## tetragonal HfGeS (P4/nmm)
r²SCAN results
mean Bader charge (Hf): 1.88 e
mean Bader charge (Ge): -0.64 e
mean Bader charge (S): -1.25 e

## ScFePd4Ga2 (P4/mmm)
r²SCAN results
net moment: 0.00 μB per atom

## monoclinic LaMoF$_{6}$ (C2/m)
r2SCAN+U results
mean spins with what they induce (Mo): 3 μB

## tetragonal lithium oxide (Li$_{2}$O) (P4$_{2}$/mnm)
r²SCAN results
electrons per atom (filled shells, O 2p): 5.5
band centre from the valence band top (filled shells, O 2p): -1.14 eV